ZnO, Au at the Zn position, charge 0, spin 1/2, about Cs symmetry, nucleus: O with 3 Zn at 1.94 to 2.02 Å and 1 Au at 2.04 Å, 2.04 Å from the atom with the most spin, mean of 2 alike by PBEsol on HSE06 geometries -> isotropic ¹⁷O hyperfine coupling a -5.30 MHz, axial ¹⁷O hyperfine coupling b (A∥ = a + 2b) -13.4 MHz, quadrupole coupling eQVzz/h of ¹⁷O -3.45 MHz, net spin on the atom (in its Voronoi cell) 0.083 electrons
gas-phase dissociation NiCp⁻ → Ni + Cp⁻ by ωB97M-V//ωB97X-D3(BJ) (remark: not checked against measurements; a ground state's spin is unsure) -> dissociation energy at 0 K 1.76 eV